Within HSE06 ΔSCF on r²SCAN+rVV10 geometries, a Cl atom (bonded to Si of the surface; one of 2 alike) of reacted MoOCl4 (split into Cl2MoO (on Si) and 2 × Cl (on Si)) on clean Si(100)-p(2×2) with buckled dimers (at a coverage of 0.85/nm²) (remark: not checked against measurements; other products may be lower) is found to have a core-level Cl 2p3/2 binding-energy shift (relative to Cl bonded to Mo in gaseous MoOCl4) of -1.89 eV.

Within PBEsol ΔSCF on r²SCAN+rVV10 geometries, a Cl atom (in BCl2; bonded to B, and to 2 Mo of the surface) of the adsorbed product of the step BCl3 → BCl2* + Cl* on clean (110) surface of molybdenum (at a coverage of 0.89/nm²) (remark: not checked against measurements; the product may have lower forms) is found to have a core-level Cl 2p3/2 binding-energy shift (relative to Cl bonded to B in gaseous BCl3, after adding the adsorbate-free surface's work function) of -2.18 eV.